compound  system  functional  remark  ΔE_mix vs. isostructural 2D Cr2Cl3Br3 and 2D Cr2I3Br3 [meV atom⁻¹]
Cr2ICl2Br3  atomically thin sheet  RPBE+U  doubtful: it includes the strain energy of another functional's geometry  -1.444